{"compound": "reaction Ru(Me-amd)* → Ru(CH3NC(CH3)NCH2)* + H* on Ru(0001)", "system": "Me-amd: N,N'-dimethylacetamidinate", "method": "harmonic transition-state theory on RPBE//rev-vdW-DF2", "log10 kf(200 °C) in s⁻¹": 7.0, "log10 kf(300 °C) in s⁻¹": 7.9, "log10 kf(400 °C) in s⁻¹": 8.6, "300 °C reverse rate constant per site at unit coverages, log10(k/s⁻¹)": 1.4}
{"compound": "elementary step SiF₂CH₃* + * → SiFCH₃* + F* on Mo(110)", "method": "harmonic transition-state theory on optB88-vdW//rev-vdW-DF2", "remark": "the same calculation in rev-vdW-DF2 missed its lab check on barriers", "log10 kf(200 °C) in s⁻¹": 7.5, "log10 kf(300 °C) in s⁻¹": 8.5, "log10 kf(400 °C) in s⁻¹": 9.2, "300 °C reverse rate constant per site at unit coverages, log10(k/s⁻¹)": 10.4}